First-principles data

At the r²SCAN level, CuAlO2–CuGaO2 alloy (50% CuGaO2) doped with Mg to 10^20.5 cm⁻³, grown at 950 °C, anion share 0.6, copper share 1 and a hydrogen partial pressure of 10^−2 bar, with a post-growth anneal at 600 °C (remark: hydrogen from H2 or its compound with the anion, whichever gives it the lower chemical potential) shows a log10 of the free hole concentration p in cm⁻³ of 19.48 and a solute supersaturation Δμ of -0.652 eV.
According to r²SCAN+rVV10, SrBNCl2 (P3m1) has a ρ_calc of 2.80 g/cm3, a ΔE vs. competing phases of 49 meV per atom and a cohesive energy of 5.41 eV per atom.